Calculated properties

| Formula | Symmetry | System | Method | Remark | Result | measured |
|---|---|---|---|---|---|---|
| rock-salt CaS | Fm-3m | (001) surface, 14.1 Å film | HSE06 | - | computed band gap 3.5 eV | bulk CaS (cubic, Fm-3m): band gap 4.52 eV (single crystal, indirect, optical absorption) |
| Si3GeC4 | P-43m | - | PBEsol | - | shear modulus (Hill average) 176.4 GPa; Young's modulus (Hill average) 414.4 GPa; highest zone-centre vibration of the computed cell 801.8 cm⁻¹; energy of mixing from SiC and GeC in the F-43m structure 5.145 meV/atom; Poisson's ratio (Hill average) 0.175; Vickers hardness (empirical estimate) 26.63 GPa | - |
| Hf4C3N | Pm-3m, No. 221 | neutral interstitial Hf (Hf_{i}), calculated in a cell of 32 atoms | PBE | - | largest shift of a host atom 0.530 Å | - |
| Ag2GeO3 | Pmmn, No. 59 | (100) surface plane, 6.1 Å thick layer | PBEsol | doubtful: the gap is so narrow that the bands may be crossed or inverted | computed smallest direct gap 0.176 eV | - |
| FeCoNi | P3m1, No. 156 | (11-20) surface plane, 8.0 Å thick layer | PET-OMat-S (machine-learned potential) | - | surface energy 2.2 J/m2 | - |
| YTaMo2W2 | Imm2 | - | PBEsol | - | density 12.75 g/cm³; mean distance to the nearest neighbour 2.819 Å; lattice constant a 5.323 Å; lattice constant b 5.370 Å; lattice constant c 7.559 Å; mean distance from W to its 6 nearest neighbours 2.677 Å | - |
| alpha-Ga2O3 | - | (0001) surface plane, 6.8 Å thick layer | PBE+D3(BJ) | - | ionization energy 7.4 eV | - |
| TiMoCS | P-6m2 | - | PBE | - | lattice constant a 3.213 Å; lattice constant c 11.36 Å | - |